DFT results

Task: estimate the r2SCAN result for a neutral Al vacancy in RuCu3Al8 (Pm-3m) (24-atom cell).
Answer: mean density of states in a window of roughly ±0.4 eV centred on EF 0.401 states/eV per atom

Q: What does r2SCAN give for a neutral vacancy on the Cr sublattice in CrMn2Al (P4/mmm) (32-site supercell) (remark: doubtful)?
A: The mean density of states in a window of roughly ±0.4 eV centred on EF is 0.569 states/eV per atom, the spin polarisation in the vicinity of the Fermi level is -20.14 %, the net spin magnetisation per cell is 37.31 μ_B and the highest spin magnetic moment among all atomic sites is 3.850 μ_B.